DFT results

Li2BeGeS4 [I-4] by r2SCAN => V/N 18.4 Å³ per atom
SrIrP [P-6m2] by r²SCAN+rVV10 => V/N 21.4 Å³ per atom
NaCrW2O8 [P2/c] by r²SCAN+U => V/N 11.6 Å³ per atom
Gd6O7NF [Cm] by r2SCAN => V/N 14.6 Å³ per atom